Calculated properties

the clean Al(111) surface after uptake of 4.8 O atoms/nm² (0.83 nm² supercell) was studied in r2SCAN+rVV10 (remark: from a provisional projection), where its ICOHP_avg(O–Al) for fcc-hollow O adatoms each bound to 3 Al equals -5.20 eV and its bond order (ICOBI) averaged over the bonds from added O in a face-centred cubic (fcc) hollow to its 3 Al neighbours equals 0.50. Within r2SCAN+rVV10, NiAl(110) + 17.3 O/nm² (adsorbed on the bare surface) (0.92 nm² supercell) (remark: a rebuilt layer, which a real surface needn't reach; from a provisional projection; r2SCAN+rVV10's magnetism here may be an artefact) is found to have an ICOHP(O-Al), mean for added O bonded to 2 Al of -7.52 eV and a mean O-Al bond order (ICOBI) for added O bonded to 2 Al of 0.78.